free-standing (001) slab of tetragonal (P42/nmc) HfO2 with 3 cation layers, orientation given in the axes of a 3.6 × 3.6 × 5.2 Å cell, both faces clean, constrained to its original symmetry / one-shot HSE06 on r2SCAN+rVV10 orbitals and geometries (remark: this method missed its lab check; keeps its phase only while its symmetry is held; the k-mesh can miss a band edge) / average bulk-referenced IP of the two surfaces 8.79 eV